DFT results

formula & space group & theory & result \\
\hline
Rb6CaI8 & No. 148 & r2SCAN shifted to the HSE06 gap + spin-orbit coupling & E_onset (direct absorption, α = 1/μm) 4.54 eV; calculated absorption onset relative to the band gap 0.10 eV; E_onset (direct absorption, α = 10/μm) 5.10 eV; 589 nm absorption coefficient due to k-conserving transitions 0.00 per μm; photovoltaic efficiency limit of a 0.5 μm film from direct optical transitions 0.0 % \\
thallium(I) nitrate-II & - & r2SCAN & calculated bandgap 3.48 eV \\
Hg2NbF6 & P-31m & r2SCAN+rVV10 & average Bader charge of Hg 0.47 e; average Bader charge of Nb 3.16 e; average Bader charge of F -0.68 e \\
La3Au4In7 & C2/m & r2SCAN & In 5s orbital occupancy per atom 1.2; mean energy of the filled indium 5s states measured from the Fermi level -5.69 eV; In 5p orbital occupancy per atom 2.1; mean energy of the filled indium 5p states measured from the Fermi level -2.91 eV \\
OsBe4Si & No. 216 & r2SCAN & avg. Bader vol. (Os) 29.6 Å3; avg. Bader vol. (Be) 1.9 Å3; avg. Bader vol. (Si) 12.0 Å3 \\
YbCuSb & P63/mmc & r2SCAN & calculated Eg^SOC 0.00 eV \\
La4RuTe3 & P2/c & r2SCAN+rVV10 & ρλ product along the least favorable axis 235 ×10⁻¹⁶ Ω m² \\
CsOsHCl6 & No. 2 & r2SCAN+rVV10 & valence-band separation Ev1 − Ev2 within the VBM spin channel 0.42 eV \\
K2LiTlSb2 & No. 72 & r2SCAN+rVV10 & dip position in the reflection spectrum 540 nm; reflectance R(λ_dip) 30 % \\
Zr5TaC6 & C2/m & r2SCAN & small-sphere absorption in water over the 400–700 nm range 13 μm²/μm³; small-sphere absorption in water over the 700–1350 nm range 7.7 μm²/μm³ \\
KGaH3BP2O10 & No. 15 & r2SCAN & avg. Bader vol. (K) 17.6 Å3; avg. Bader vol. (Ga) 6.8 Å3; avg. Bader vol. (H) 1.8 Å3; avg. Bader vol. (B) 1.1 Å3; avg. Bader vol. (P) 2.7 Å3; avg. Bader vol. (O) 14.8 Å3 \\
Hf3ZrZn2 & No. 123 & r2SCAN & electronic DOS at the Fermi energy 0.65 per eV per atom \\